Computed values

formula & case & theory & remark & isotropic hyperfine parameter A_iso of ¹⁴N [MHz] & nitrogen-14 anisotropic hyperfine parameter (A∥ − a)/2 [MHz] \\
\hline
AlN & aluminum-site scandium adjacent to aluminum-site beryllium (ScAl–BeAl), charge 0, spin 1/2, about C1 symmetry, nucleus: N with 4 Al at 1.89 to 1.90 Å, 2.87 Å from the atom with the most spin & r²SCAN on HSE06 geometries & in a test radical the isotropic part was over 25% off the all-electron value & 4.83 & 2.85 \\